## wurtzite GaN, (As$_{\mathrm{N}}$ + Sc$_{\mathrm{Ga}}$) complex, charge +2, spin 1, about Cs symmetry, nucleus: As with 3 Ga at 2.39 to 2.41 Å and 1 Sc at 2.52 Å, part of the defect and with the most spin
r²SCAN on HSE06 geometries results
quadrupole coupling eQVzz/h of ⁷⁵As: -234 MHz
net spin on the atom (in its Voronoi cell): 0.694 electrons

## zinc-blende ZnS in F$\bar{4}$3m, (Al$_{\mathrm{Zn}}$ + H$_{\mathrm{i}}$) complex, charge 0, C3v symmetry, local vibrational mode: the 3rd highest of 5, 2-fold degenerate
RPBE at r²SCAN's lattice results
harmonic wavenumber (64-site cell, one k-point): 422 cm-1